Computed values

formula  system  theory  remark  log k (base 10, k in s⁻¹) for the surface reaction from the adsorbed state at 250 °C
amorphous Al2O3 film surface with an areal OH density of 7.2/nm²  reaction O-[C3H9Si]* + Mo(NMe2)4 → O-Mo(NMe2)3* + [C3H9Si]NMe2 (Mo(NMe2)4 = tetrakis(dimethylamido)molybdenum) at a full inhibitor layer of (dimethylamino)trimethylsilane (bound by SiMe3(NMe2) + H* → SiC3H9* + C2H7N; 2.7 per nm²), less one molecule per cell,, 1.11 nm² supercell, gas pressure 10 Pa  transition-state theory on optB88-vdW//r2SCAN+rVV10  not checked against measurements; an unconfirmed saddle; one patch of a glass that a learned potential made; the slab has a lower form; with estimated vibrations  -9.1